First-principles data

DFT-r2SCAN gives the (103) face of LaNi₂Si₂ [I4/mmm] an adsorption energy of N by the try's functional of -1.26 eV.